Calculated properties

With HSE06-D3(BJ)//r2SCAN+rVV10 with a CCSD(T) cluster correction, we obtain for the reaction O-H* + BF3 → O-BF2* + HF (first ligand exchange) on (101) face of α-cristobalite (SiO2) bearing 4.9 single silanols (≡Si–OH) per square nanometre (simulation cell of area 1.63 nm²) (remark: not checked against measurements) an adsorption energy before reaction (negative if bound) of -0.63 eV, a reaction energy (from the separated reactants to the separated products) of -0.04 eV, a reaction energy (from the separated reactants to the adsorbed products, before desorption) of -0.55 eV and a desorption energy of the gaseous product of 0.51 eV.
Calculations on the etch step (*Ge)2GeF2 + HCl(g) → (*Ge)GeClF2 + *GeH (HCl breaking the Ge-Ge back bond; once the site has reacted with 1 F2) on F-Ge(100) surface (2×1, 1 F on each dimer atom) (in-plane cell area of 1.28 nm²) with HSE06-D3(BJ)//r2SCAN+rVV10 (remark: not checked against measurements) yield an adsorption energy before reaction (negative if bound) of -0.29 eV and a reaction energy (from the separated reactants to the product) of -0.05 eV.
With HSE06-D3(BJ)//r2SCAN+rVV10 with a ωB97M-V cluster correction, we obtain for the reaction Si3H8(g) → Si3H7* + H* (dissociative adsorption) at the two atoms of one dimer (bare Si and bare Si) on otherwise saturated Cl/Si(001)-(2×1) surface (simulation cell of area 2.36 nm²) (remark: not checked against measurements) an adsorption energy before reaction (negative if bound) of -0.83 eV and a reaction energy (from the separated reactants to the product) of -2.58 eV.
Calculations on the reaction Ga-N-H* + SiH2I2 → Ga-N-SiH2I* + HI (next cycle's ligand exchange; following N-H* + GaMe3 → N-GaMe2* + CH4 and then N-GaMe2* + NH3 → N-GaMe(NH2)* + CH4 and then N-GaMe(NH2)* + NH3 → N-Ga(NH2)2* + CH4; the grafted Ga is bonded to one N and one NH2 of the surface) on β-Si3N4(0001) surface with 6.0 NH2/nm² and 6.0 NH/nm² (simulation cell of area 1.50 nm²) with r2SCAN+rVV10 (remark: not checked against measurements) yield an adsorption energy before reaction (negative if bound) of -1.67 eV, a reaction energy (from the separated reactants to the separated products) of -0.17 eV, a reaction energy (from the separated reactants to the separated products, at the best site found) of -0.35 eV, a reaction energy (from the separated reactants to the adsorbed products, before desorption) of -1.65 eV and a desorption energy of the gaseous product of 1.48 eV.
With r2SCAN+rVV10, we obtain for the etch step (*Si)GeCl3 + Cl(g) → *Si• + GeCl4(g) (Cl• breaking the last Ge-Si back bond, from the Ge side; once the site has reacted with 2 Cl2) on Si0.5Ge0.5(100)-(2×1), with one Cl on each dimer atom (at a site where one Ge atom starts bonded to Cl at 2.17, Cl at 2.17, Cl at 2.17, Si at 2.52 Å, 1.22 nm² cell) (remark: not checked against measurements; includes the strain of a crowded layer; one random arrangement of the alloy; without the halogen atom's spin-orbit coupling) an adsorption energy before reaction (negative if bound) of -0.37 eV and a reaction energy (from the separated reactants to the separated products) of -3.32 eV.